{"compound": "C15 PuNi2", "method": "hybrid DFT (HSE06)", "magnetization M [μ_B/atom]": 1.68}